DFT results

| Formula | Symmetry | Theory | Maximum spin moment within an atomic sphere [μB] |
|---|---|---|---|
| orthorhombic Y2FeIrAl4 | #38 | DFT (r2SCAN) | 2.29 |
| rhombohedral SrPd(SO4)2 | #148 | DFT (r2SCAN) | 1.41 |